At the MN15-L level, orthorhombic BaHg2 intermetallic (No. 74) shows a density of states within about 0.2 eV of the Fermi level of 0.634 states/eV per atom.
According to DFT (LDA), orthorhombic V2CN (No. 38) (in the unit cell of Ta2CN) has a density of states within about 0.4 eV of the Fermi level of 0.631 states/eV per atom.